First-principles data

Formula, Symmetry, Case, Method, Remark, Result, lab value
ZrU3S4Se4, No. 6, -, MACE-MPA-0 (machine-learned potential), -, volume 20.8 Å³ per atom, -
(010)-oriented MgCd4Se2Te3 surface, No. 8, 8.9 Å film, TM, doubtful: it includes the strain energy of another functional's geometry, surface energy 0.32 J/m², -
BaAu2Sn intermetallic, No. 166, -, MACE-MPA-0 (machine-learned potential), -, volume 29.0 Å³ per atom, -
Sc5Co4Ga, P4/mmm, "(101) surface, 9.2 Å film", rev-vdW-DF2, doubtful, spin polarisation near the Fermi level 11.38 %, -
pyrochlore iridate Y2Ir2O7, -, "substitutional P on the O site (next to 2 Ir), 1 in 28", HSE06, -, density of states within about 0.4 eV of the Fermi level 0.195 states/eV per atom, -
yttrium nickel aluminum germanide (Y3NiAl3Ge2), No. 157, "neutral Ge antisite on the Al site, 27-atom cell", PBEsol, -, density of states within about 0.4 eV of the Fermi level 0.437 states/eV per atom, -
Cd5B3O9F, No. 8, "neutral Cd-site vacancy (next to 2 F and 4 O), 36-atom cell, from the pure elements", r²SCAN, -, defect formation energy 5.52 eV, -
vanadium nitride (V3N2), No. 167, "neutral N-site vacancy, 40-atom cell", PBEsol, -, density of states within about 0.4 eV of the Fermi level 0.677 states/eV per atom, -
L12 PuAl3, -, "neutral Pu-site vacancy, 32-atom cell, Pu-rich", r²SCAN, doubtful: it includes the strain energy of another functional's geometry, defect formation energy 2.70 eV, -
vacancy-ordered double perovskite Rb2ZrCl6, -, -, PBEsol, -, energy of formation -2.04 eV per atom, -
indium antimonide (InSb), No. 156, -, HSE06, -, theoretical widest gap near the Fermi level 0.386 eV; theoretical gap between filled and empty levels 0.386 eV, "InSb (zincblende, F-43m): band gap = 0.18 eV (298 K)"
cesium titanium phosphide (Cs2TiP2), No. 72, "substitutional Nb on the Ti site, 1 in 6", r²SCAN, -, substitution energy 0.92 eV, -
Li8O2BrCl3, No. 38, -, r²SCAN, -, volume 13.5 Å³ per atom, -
(110)-oriented ordered Ta0.2Nb0.8Mo surface, No. 123, 9.0 Å film, PBEsol, -, work function 4.55 eV, -
Sc3Rh2In3, P-62m, "Ag substituting for Rh, 1 in 6", r²SCAN, -, density of states within about 0.4 eV of the Fermi level 0.558 states/eV per atom, -
Zr3Ti3Ge2P, No. 189, -, PET-OMAD-S (machine-learned potential), -, volume 17.1 Å³ per atom, -